At the r2SCAN+rVV10 level, the band of the Hf-O stretch of O bonded to C and Hf (mixed with the skeletal bend at O bonded to C and Hf; rock of CH3 bonded to C; the higher in wavenumber of 2 such; one mode per cell) at the reacting site after the step O-H* + Hf(OEt)4 → O-Hf(OEt)3* + EtOH on α-cristobalite SiO2(101) with a single-silanol density of 4.9 nm⁻² (computational cell 1.6 nm² in area) (remark: the product may have lower forms) shows a ⟨d⟩ of the stretching bonds of 1.985 Å, a longitudinal interatomic force constant (Cartesian IFC) of the bond of 16.6 eV/Å² and a proportion of the band due to the named motion of 45 %.